DFT results

- BeSiP2 (I-42d): r²SCAN with spin–orbit coupling number density of carriers of each sign without doping at 900 K 1.7e+16 per cm³
- CsNdTe$_2$ (R-3m): hybrid DFT (HSE06) number density of carriers of each sign without doping at 900 K 1e+15 per cm³
- Ca$_3$InP$_3$ (Pnma): r²SCAN with spin–orbit coupling number density of carriers of each sign without doping at 600 K 1.4e+14 per cm³, number density of carriers of each sign without doping at 900 K 2.1e+16 per cm³
- Cd$_2$Sn$_2$SbP$_3$ (C2): HSE06 with spin–orbit coupling number density of carriers of each sign without doping at 600 K 3.6e+15 per cm³, number density of carriers of each sign without doping at 900 K 1.1e+17 per cm³